CoPt2Ni2Si4 (space group P3m1, #156) was studied in DFT-HSE06, where its electronic density of states near the Fermi level (within about 0.2 eV) equals 0.325 states/eV per atom. ordered Sn0.5Si1.5GeC (space group Fmm2, #42) was studied in DFT-HSE06, where its electronic density of states near the Fermi level (within about 0.2 eV) equals 0.212 states/eV per atom. a TaNi2P2(11-20) slab (space group P-3m1, #164) (slab thickness = 14.6 Å) was studied in DFT-PBEsol, where its electronic density of states near the Fermi level (within about 0.2 eV) equals 0.566 states/eV per atom. Within DFT-r2SCAN, a ZrIrAs(11-20) slab (space group P-6m2, #187) (slab thickness = 4.3 Å) is found to have an electronic density of states near the Fermi level (within about 0.2 eV) of 0.588 states/eV per atom. Within DFT-r2SCAN, CaNiIn2 (space group Cmcm) is found to have an electronic density of states near the Fermi level (within about 0.2 eV) of 0.435 states/eV per atom. The (010) surface of La6PAs5 (space group C2/m) (19.4 Å film) was studied in GAM, where its electronic density of states near the Fermi level (within about 0.2 eV) equals 0.225 states/eV per atom. Ti2NSb (space group P6_3/mmc, #194) was studied in DFT-PBEsol, where its electronic density of states near the Fermi level (within about 0.2 eV) equals 0.513 states/eV per atom. Within DFT-r2SCAN, Y2Hf2N3 (space group C2/m, #12) is found to have an electronic density of states near the Fermi level (within about 0.2 eV) of 0.310 states/eV per atom.